[HSE] PbCd2SSe2 in No. 8 (remark: doubtful): mh* (harmonic average over directions) = 0.957 mₑ
[GGA-PBEsol] KCNSe in No. 57: total (electronic + ionic) dielectric constant = 6.7
[r²SCAN] Ge3Bi2Te6 in R-3m: mh* (harmonic average over directions) = 0.112 mₑ
[MACE-MPA-0 (machine-learned potential)] Pd3Al5 in No. 47 (remark: without LO-TO splitting): top zone-centre optical mode = 329 cm^-1
[GGA-PBEsol] PbHg3Te4 in I-42m (remark: without LO-TO splitting): top zone-centre optical mode = 129 cm^-1
[PET-OMat-S (machine-learned potential)] La5Ga2Sn in No. 140: K0 = 39 GPa
[HSE] RuNiSi in No. 129, on the lattice of PtNiSi: net magnetic moment μ = 0.60 μ_B/atom
[GGA-PBEsol] Mn3Al5 in Cmmm, -1.5% biaxial strain in the (001) plane: net magnetic moment μ = 0.00 μ_B/atom